First-principles data

1. ErAl2 [Fd-3m]: r²SCAN DOS at the Fermi level 0.63 per eV per atom
2. CuNbSi [I4/mmm]: r²SCAN DOS at the Fermi level 0.20 per eV per atom
3. Ag8LaSe6 [R-3]: r²SCAN DOS at the Fermi level 0.47 per eV per atom
4. Y2PS [R-3m]: r²SCAN DOS at the Fermi level 0.31 per eV per atom
5. Al9Ni2La [I41/amd]: r²SCAN DOS at the Fermi level 0.41 per eV per atom
6. Co3YbP2 [Pmmn]: r²SCAN DOS at the Fermi level 0.65 per eV per atom
7. La3Co7Pt2 [R-3m]: r²SCAN DOS at the Fermi level 0.34 per eV per atom
8. Cu2Pd6Mg [P-3m1]: r²SCAN DOS at the Fermi level 0.79 per eV per atom